Simulation summary

DFT-PBE predicts that Nb4Ni2B (Fd-3m) has a ΔH_f of -0.23 eV per atom.